At the HSE06 level, P on Si's site next to a vacancy of C in 4H-SiC (P63mc) (on the quasi-cubic site of C and the quasi-cubic site of Si, net spin 0 μB at charge +1 and 1 μB at charge 0, in a metastable form at charge +1) (remark: the carrier changes its orbital on the way; such barriers missed their lab check, and real ones can be far lower) shows a Marcus capture barrier (electron capture at charge +1) of 0.15 eV and a Marcus capture barrier (hole capture at charge 0) of 1.14 eV.
At the HSE06 level, Fe substituting for Ti (Fe_Ti) in anatase (titania) (spin state with total moment 3 μB for defect charge +1 and 4 μB for defect charge 0) (remark: the same atoms are lower as another defect; such barriers missed their lab check, and real ones can be far lower) shows a Marcus capture barrier (electron capture at charge +1) of 0.78 eV.
According to DD-r2SCAN, Pt substituting for Zr (Pt_Zr) in baddeleyite (zirconium oxide) (spin state with total moment 1 μB for defect charge +1 and 0 μB for defect charge 0) (remark: the host also self-traps holes; such barriers missed their lab check, and real ones can be far lower) has a Marcus capture barrier (hole capture at charge 0) of 0.01 eV.
At the r2SCAN level, the In-S pair (In_Si–S_Si) in diamond cubic elemental silicon (Fd-3m) (spin state with total moment 0 μB for defect charge +1 and 1 μB for defect charge 0) (remark: such barriers missed their lab check, and real ones can be far lower) shows a Marcus capture barrier (electron capture at charge +1) of 0.08 eV, a classical capture barrier from the configuration-coordinate curves (hole capture at charge 0) of 1.74 eV and a Marcus capture barrier (hole capture at charge 0) of 2.06 eV.